Computed values

hydroxylated wurtzite ZnO(10-10), with 3.0 terminal OH, 3.0 bridging OH and 3.0 H2O per nm², etch step *Zn + *OH + HF(g) → *Zn-F + H2O(g) (HF turning OH into H2O), lateral cell size: 1.34 nm²
functional: r²SCAN+rVV10
Zn–F distance of the newly created bond at the product geometry: 1.92 Å